Simulation summary

| compound | case | method | remark | result |
|---|---|---|---|---|
| model of the native oxide film on cobalt, wurtzite CoO(0001) with bridging OH at a surface density of 5.7 nm⁻² | reaction Mo(NMe2)4 → Mo(NMe2)3* + NMe2* (with further changes of bonds; Mo(NMe2)4 = tetrakis(dimethylamido)molybdenum), 1.40 nm² slab cell, gas phase at 10 Pa | transition-state theory on optB88-vdW//r²SCAN+rVV10 | r2SCAN+rVV10 missed its lab check on sticking probabilities; an electron probably moves on adsorption; includes a rearrangement of the surface; other bonds change too; the product can fall back, so it assumes a further step that takes 1 s; this method nearly closes the oxide's gap; with estimated vibrations | log10 of the net rate per site in s⁻¹, ignoring competing reactions (150 °C) 4.2; log10 of the net rate per site in s⁻¹, ignoring competing reactions (250 °C) 4.1; log10 of the net rate per site in s⁻¹, ignoring competing reactions (350 °C) 3.8; log10 of the net rate per site in s⁻¹, ignoring competing reactions (450 °C) 2.3 |
| the second transition state in the aqueous cleavage of the Si-N bond of Si(OH)3-NHSiF3 (a cluster model of silicon nitride) by OH⁻ | 3 further explicit waters, etchant at 1 mol/L, associative path; at this point: H transfer | B3LYP-D4/C-PCM | - | Si-N distance (bond to the leaving group) 2.041 Å; magnitude of the imaginary frequency 197 cm-1 |